DFT results

According to LDA, NbReS2Se2 (P-6m2) has an average DOS within approximately ±0.2 eV of the Fermi level of 0.703 states/eV per atom. According to PW91, MgAgAs-type LuAuSn (at 3 GPa) has an average DOS within approximately ±0.2 eV of the Fermi level of 0.071 states/eV per atom. At the LDA level, Fe2RhPd3Ni2 (Pmmm) shows an average DOS within approximately ±0.2 eV of the Fermi level of 0.957 states/eV per atom, a spin polarization around the Fermi energy of -36.38 % and a max. atomic spin moment ms of 2.948 Bohr magnetons. At the PBEsol level, rocksalt CrN (remark: not the ground state; doubtful: the average over energy may be far from the value at the Fermi level itself, and can even change the other way) shows an average DOS within approximately ±0.2 eV of the Fermi level of 1.210 states/eV per atom.